First-principles data

Crystal, Method, Remark, Adatom binding energy relative to the free atom (negative = bound) [eV]
Zn adatom on Hf(0001), PBEsol, the same calculation in r2SCAN+rVV10 missed its lab check on metal adatoms, -1.844
"a single Na adatom on 4H-SiC(0001), with one H on each top Si atom", rev-vdW-DF2, the same calculation in r2SCAN+rVV10 missed its lab check on metal adatoms, -0.253
a single W adatom on Ta(110) with Sb in a quarter of its top layer, RPBE, "the same calculation in r2SCAN+rVV10 missed its lab check on metal adatoms; the adatom is metastable, as it's lower once it enters or rearranges the surface; the adatom is partly embedded, or the surface buckles under it; the added element's arrangement is assumed", -5.517
a single Ta adatom on Au(111) under 1.5% of biaxial tension, r2SCAN+rVV10, "this method missed its lab check on metal adatoms; the adatom is metastable, as it's lower once it enters or rearranges the surface", -4.712
a single Co adatom on two layers of pseudomorphic Ni on Ru(0001), r2SCAN+rVV10, this method missed its lab check on metal adatoms; a lower site may have been missed; it's partly embedded in the top layer; the added element's arrangement is assumed, -4.138
"Fe/InAs(110) (single adatom, bare surface)", PBEsol, "the same calculation in r2SCAN+rVV10 missed its lab check on metal adatoms; the adatom is metastable, as it's lower once it enters or rearranges the surface; it lies within the top layers, so is no ordinary adatom; functionals disagree on its spin", -3.108
isolated Ir adatom on strained Pt(111) (in-plane ε_xx = ε_yy = −3%), PBEsol, the same calculation in r2SCAN+rVV10 missed its lab check on metal adatoms, -5.251
single zirconium adatom on the (111) surface of TiN with a full monolayer of oxygen where the next nitrogen layer would be, r2SCAN+rVV10, this method missed its lab check on metal adatoms; an idealized termination, -6.079
Zn adatom on Zr(0001), RPBE, the same calculation in r2SCAN+rVV10 missed its lab check on metal adatoms; the program warned about an electronic state; the slab's magnetism may be an artefact, -1.137
single Sb adatom on monolayer MoSe2, PBEsol, not checked against measurements; a closer site of lower spin may have been missed, -0.331
individual Pt adatom on Mo(110) at +1.5% (tensile) in-plane biaxial strain, PBEsol, the same calculation in r2SCAN+rVV10 missed its lab check on metal adatoms, -6.946
a single V adatom on W(100), PBEsol, the same calculation in r2SCAN+rVV10 missed its lab check on metal adatoms, -6.197
Ta adatom on Zn(0001), PBEsol, the same calculation in r2SCAN+rVV10 missed its lab check on metal adatoms, -4.621
a single Os adatom on monolayer 1T-ZrS2, HSE06+D3(BJ)//r2SCAN+rVV10, the same calculation in r2SCAN+rVV10 missed its lab check on metal adatoms, -5.185
Hf adatom on Ag(111), PBEsol, the same calculation in r2SCAN+rVV10 missed its lab check on metal adatoms; functionals disagree on its spin, -3.616
isolated Ge adatom on siloxane-terminated α-quartz SiO2(0001), HSE06+D3(BJ)//r2SCAN+rVV10, not checked against measurements, -0.436